Computed values

Task: estimate the r²SCAN+rVV10 result for Ca:Hf₀.₅Zr₀.₅O₂ in the antipolar Pbca phase, 3.12 cation% Ca, with compensating V_O on 1.56% of O sites (clamped to the polar phase's (001) plane at -1% biaxial strain, in its own lowest orientation, one quasi-random Zr16Hf15CaO63 cell).
Answer: ECN(Ca) 6.0, mean bond distance of Ca to its bonded neighbours 2.295 Å, ECN(Hf) 6.7, mean bond distance of Hf to its bonded neighbours 2.122 Å, ECN(Zr) 6.7 and mean bond distance of Zr to its bonded neighbours 2.142 Å

Task: estimate the r²SCAN+rVV10 result for Ca:HfO₂ in the antipolar Pbca phase, 3.12 cation% Ca, with compensating V_O on 1.56% of O sites (clamped to the polar phase's (001) plane at +3% biaxial strain, in its own lowest orientation, one quasi-random Hf31CaO63 cell).
Answer: ECN(Ca) 6.0, mean bond distance of Ca to its bonded neighbours 2.341 Å, ECN(Hf) 6.7, mean bond distance of Hf to its bonded neighbours 2.147 Å, ECN(O) 3.4 and mean bond distance of O to its bonded neighbours 2.148 Å

Task: estimate the r²SCAN+rVV10 result for Ca-doped m-ZrO₂ (P21/c), 3.12 cat% Ca, with 1.56% compensating O vacancies (clamped to the polar phase's (111) plane at +3% biaxial strain, in its own lowest orientation, one quasi-random Zr31CaO63 cell).
Answer: ECN(Ca) 5.9, mean bond distance of Ca to its bonded neighbours 2.291 Å, ECN(Zr) 6.6, mean bond distance of Zr to its bonded neighbours 2.142 Å, ECN(O) 3.4 and mean bond distance of O to its bonded neighbours 2.143 Å

Q: What does r²SCAN+rVV10 give for monoclinic (P21/c) ZrO2 with Ca on 3.12% of the cation sites and compensating vacancies on 1.56% of the O sites (stress-free, one quasi-random Zr31CaO63 cell)?
A: The ECN(Ca) is 5.9, the mean bond distance of Ca to its bonded neighbours is 2.273 Å, the ECN(Zr) is 6.6, the mean bond distance of Zr to its bonded neighbours is 2.139 Å, the ECN(O) is 3.4 and the mean bond distance of O to its bonded neighbours is 2.142 Å.